DFT results

Crystal & Space group & System & Functional & Remark & Result \\
\hline
GaP & - & substitutional zirconium impurity at the gallium site, charge +1, atom: P with 3 Ga at 2.38 Å and 1 Zr at 2.51 Å, 2.5 Å from the defect & r²SCAN ΔSCF & such values missed their lab check, which had only other elements; one k-point can split like atoms by about 0.3 eV & P 2p core-level binding energy shift from the defect-free crystal 0.11 eV; initial-state term of ΔEB(P 2p) (defective minus perfect crystal) 0.07 eV; final-state term of the P 2p CLS (referenced to the defect-free bulk) 0.04 eV \\
monoclinic HfO2 & P21/c & Ba on Hf's site next to Zr on Hf's site, charge -1, spin 1/2, about C1 symmetry, nucleus: O with 1 O at 2.04 Å and 4 Hf at 2.12 to 2.74 Å, with the most spin & PBEsol on HSE06 geometries & this charge is never the stable one & ¹⁷O isotropic hyperfine coupling constant -63.2 MHz; anisotropic ¹⁷O hyperfine coupling constant b (A∥ = a + 2b) -74.4 MHz; ¹⁷O quadrupole coupling constant -6.20 MHz; net spin within the atom's Voronoi cell 0.466 electrons \\
hydroxylated (0001) surface of α-Al2O3 with a bridging OH density of 15.3 nm⁻² & - & C atom (bonded to 3 H and N; one of 6 alike) of intact adsorbed In(NMe2)3, 0.73 nm⁻² coverage & PBEsol ΔSCF on r²SCAN+rVV10 geometries & its lab check passed, but had no case like this & EB(C 1s) (adsorbate-free surface E_vac = 0, calibrated to one experimental line) 289.93 eV \\
bare NiSi(010), in the setting Pnma, whose b is the shortest axis & - & surface Ni atom (bonded to 5 Si, and to Zn of the adsorbate; 0.1 Å below the adsorbate-free surface's top heavy atom) beside intact adsorbed ZnEt2, coverage 0.44 per nm² & r²SCAN+rVV10 & the thin slab distorts; the surface is metastable, as it has a lower form; at best metastable, as a reacted form is lower & shortest Ni–Si bond 2.29 angstrom; largest bonded Ni–Si distance 2.67 angstrom; Ni–Zn(ads) bond length 2.65 angstrom \\
HfZrO4 & No. 7 & complex of a substitutional titanium impurity at the hafnium site and a hydrogen interstitial defect, polar orthorhombic phase, Hf and Zr in alternate (001) planes, charge -3, C1 symmetry, local vibrational mode: the 3rd highest of 3 & DFT-r2SCAN & - & mode frequency (harmonic) 1071 cm⁻¹ \\
α-cristobalite SiO2(101) slab bearing 4.9 single silanols (≡Si-OH) per square nanometer of surface & - & band of the rock of CH3 bonded to C (mixed with the twist of CH2 bonded to C and Zn; 2 modes per cell) at the reacting site after the step Hf-O-H* + ZnEt2 → Hf-O-ZnEt* + C2H6 (earlier: HfCl4 binds at O-H and loses Cl as HCl, then H2O replaces the grafted group's Cl with OH, releasing HCl (three times)), 1.6 nm² surface cell & DFT-PBEsol & such values missed their lab check in r2SCAN+rVV10; another conformer than in r2SCAN+rVV10; the product may have lower forms & intensity-weighted average harmonic wavenumber 914 cm⁻¹ \\
the reaction SiH4* → SiH3* + H* on Co/Si-terminated CoSi(100) precovered with 0.6 iPr-dad per nm² & - & 1.56 nm² cell, iPr-dad: 1,4-diisopropyl-1,4-diazabutadiene & harmonic transition-state theory on RPBE//rev-vdW-DF2 & an adsorbed state may be short-lived; the saddle has no imaginary mode on a rigid slab; the saddle is mainly another motion than the bond's breaking & log10(k1/s⁻¹), forward step, T = 200 °C 10.5; log10(k1/s⁻¹), forward step, T = 300 °C 10.8; log10(k1/s⁻¹), forward step, T = 400 °C 11.0 \\
AlN & - & substitutional palladium impurity at the aluminum site, μ_tot(q = +2) = 1 μB, μ_tot(q = +1) = 2 μB & HISS + one-dimensional multiphonon theory with HSE06 coupling & other routes probably dominate; such values missed their lab check badly, and real capture can be far faster & direct multiphonon hole capture cross-section at 300 K, charge state +1 1.7e-20 cm² \\
MgZnO2:Al (space group Pmc2₁) with Al substituting 12.5% of Mg, [Al_Mg] = 2.6×10²¹ cm⁻³ & - & neutral dopants arranged periodically in an ordered alloy, fixed undoped r2SCAN cell, without spin-orbit interaction & LAK on r²SCAN geometries & the same calculation in HSE06 missed its lab check & Drude optical mass parallel to a for the undoped host bands rigidly filled with the same number of conduction electrons 0.587 m₀; optical mass for E ∥ b in the rigid-band model of the undoped crystal at matched electron density 0.606 m₀; cc component of the optical mass tensor for undoped host bands rigidly filled to the same electron density 0.596 m₀ \\
excess Zn atom in BPSG with B:P:Si = 3:2:14 & - & average of the lowest-energy sites of the cells & DFT-r2SCAN & not checked against measurements; the glass is a bond-switching model & (+2/+1) double donor level above the valence band 2.47 eV; (+1/0) donor level above the valence band 2.70 eV \\
grain-boundary diffusion of Co along the (11-23)[1-100] symmetric tilt boundary of hcp Ru & - & - & RPBE & the same calculation in r2SCAN missed its lab check & relative stability of substitutional Co (energy above the lowest-energy Co state there) 0.00 eV; energy of the Co–vacancy complex on Ru sites above the most stable Co configuration there 1.46 eV; Co interstitial(cy) energy relative to the Co ground-state configuration there 1.00 eV \\
O vacancy with added S near the interface of amorphous SiO2 on monolayer MoS2 & - & 1.8 Å into the a-SiO2 from interface 1 & HISS & one site in one model; shallow levels aren't counted & energetically favoured defect charge q throughout the energy gap of single-layer MoS2 0.00 e \\
Mo(110), with half a layer of O in threefold hollows (2×1) & - & C atom (in C13H17HfO; bonded to 3 H and C; 4.8 Å above the adsorbate-free surface's top heavy atom) of reacted Hf(MeCp)2Me(OMe) (split into C13H17HfO (on Mo and O) and CH3 (on Mo)), coverage 0.55 per nm² & PBEsol ΔSCF on r²SCAN+rVV10 geometries & its lab check passed, but had no case like this; other products may be lower; the hole is probably overscreened in this small cell; a charge-transfer final state, so the main line may lie higher & C 1s BE (vs. EF, one-point calibration to experiment) 285.87 eV \\
V-doped Si (Fd-3m, 3.12 at.% substitutional V, 1.5×10²¹ cm⁻³) & - & periodic charge-neutral doping, pristine r2SCAN lattice constants & DFT-r2SCAN & - & average relative change in lattice parameter for an unconstrained cell 0.344 %; doping-induced linear strain coefficient β (ε = βN) 2.22 Å^3 \\
Si(100)-(2×1), with one H on each dimer atom & - & etch step (*Si)2(*SiH)Si• + XeF2(g) → (*Si)2(*SiH)SiF + XeF(g) (the dangling bond taking F from XeF2), 1.18 nm² cell & r²SCAN+rVV10 & its k-points omit Γ, so the gap may be too wide & HOMO level of the slab before the etch step (E_vac = 0) -5.10 eV; position of the slab's lowest empty level prior to reaction, with the vacuum level set to zero -3.97 eV \\
an O vacancy with added H near the interface of amorphous La2O3 on amorphous HfO2 & - & 0.5 Å into the amorphous HfO2 from interface 1 & DFT-HSE06 & one site in one model; a metastable level; the glass itself may hold the carrier; the passivant doesn't stay bonded at the defect; includes a wider rearrangement of the stack; this method missed its lab check & E(+3/+2) − EV, with EV of amorphous La2O3 3.77 eV \\